First-principles data

PBEsol gives AgAuCuIn [P3m1] a ρ_calc of 11.89 g/cc, a mean NN distance of 2.739 angstrom, an a of 2.953 angstrom, a unit-cell parameter c of 8.937 angstrom and a mean distance between the indium site and the 12 closest atoms of 2.899 angstrom.
As measured, Ba2ScSbO6 (tetragonal) has a density of 6.54 g/cm³. PBE gives Ba2ScSbO6 [P4/mmm] (P4/mmm order with 33% unlike pairs) a ρ_calc of 6.202 g/cc and a mean NN distance of 2.190 angstrom.